{"compound": "Mn₂NiCuSb₂ (manganese nickel copper antimonide)", "space_group": "F4̄3m, cubic", "method": "r2SCAN meta-GGA", "maximum local moment m_max [μ_B]": 4.17, "saturation magnetisation μ_0M_s [T]": 0.98, "modulus of the electron spin polarization P(EF) [%]": 99, "energy advantage of parallel spin alignment over the best alternative arrangement [meV per magnetic atom]": 20}
{"compound": "NaMnSe2", "space_group": "Fd-3m", "method": "r2SCAN meta-GGA", "E_form [eV/atom]": -0.98}